CaLa$_{2}$ZrO$_{6}$ (space group R-3) was studied in DFT-r2SCAN, where its r2SCAN E$_{g}$ w/o SOC equals 4.80 eV.